| Compound | Theory | Remark | Activation energy along the proposed path, from separately adsorbed reactants [eV] |
|---|---|---|---|
| step in which adsorbed MoI2 and adsorbed H react to give adsorbed MoI and adsorbed HI on Mo(110) | optB88-vdW//rev-vdW-DF2 | the same calculation in rev-vdW-DF2 missed its lab check; a bond is so stretched that an adsorbate may be little more than its pieces; no saddle, and the path may rise further; the top lies below the separated reactants or products | 1.78 |
| the reaction H2* + I* → HI* + H* on N/Ti-terminated TiN(100) | optB88-vdW//rev-vdW-DF2 | the same calculation in rev-vdW-DF2 missed its lab check; no saddle, and the path may rise further; the top lies below the separated reactants or products | 1.83 |
| the reaction NH3* + O* → NH2* + OH* on Si-terminated NiSi2(111) | r²SCAN+rVV10//rev-vdW-DF2 | the same calculation in rev-vdW-DF2 missed its lab check; no saddle, as the path falls straight to the products; the top lies below the separated reactants or products | -0.73 |
| reaction TaBr* + H* → Ta* + HBr* on N-terminated ε-TaN(10-11) | rev-vdW-DF2 | this method missed its lab check; a much lower path may exist; no saddle, and the path may rise further | 4.09 |
| elementary step ScCl3* + H* → ScCl2* + HCl* on Al/Sc-terminated Al3Sc(111) | r²SCAN+rVV10//rev-vdW-DF2 | the same calculation in rev-vdW-DF2 missed its lab check; no saddle, and the path may rise further | 2.59 |
| the reaction H2* + Cl* → HCl* + H* on Co/Si-terminated CoSi(100) | rev-vdW-DF2 | this method missed its lab check; no saddle was found on the path | 1.14 |
| reaction SiH4* + Cl* → SiH3* + HCl* on Sc/Si-terminated ScSi(010) (axes c < a < b) | optB88-vdW//rev-vdW-DF2 | the same calculation in rev-vdW-DF2 missed its lab check; the program warned about an electronic state; freeing the products takes more than this barrier; probably too high; no saddle, and the path may rise further; a reactant or product has no intact minimum | 2.60 |
| surface reaction HBr* + O* → OH* + Br* on the Si-terminated Mo3Si(110) surface | r²SCAN+rVV10//rev-vdW-DF2 | the same calculation in rev-vdW-DF2 missed its lab check; no saddle was found on the path; the top lies below the separated reactants or products | -0.12 |
| the reaction Al(CH3CH(CH2)CH3)2* + TiF4* → Al(CH3CH(CH2)CH3)2F* + TiF3* on Al-terminated γ-TiAl(110) | optB88-vdW//rev-vdW-DF2 | the same calculation in rev-vdW-DF2 missed its lab check; no saddle was found on the path | 0.46 |
| step in which adsorbed BH3 and adsorbed Cl react to give adsorbed BH2 and adsorbed HCl on Ru(0001) | rev-vdW-DF2 | this method missed its lab check; no saddle, and the path may rise further | 2.18 |
| surface reaction HCl* + O* → OH* + Cl* on the Al-terminated Al3Ti(110) surface | rev-vdW-DF2 | this method missed its lab check; a lower minimum lies just before the saddle; no saddle was found on the path; the top lies below the separated reactants or products | -0.14 |
| the reaction HCl* + O* → OH* + Cl* on Al-terminated Al3Ta(110) | rev-vdW-DF2 | this method missed its lab check; no saddle, as the path falls straight to the products; the top lies below the separated reactants or products | -0.20 |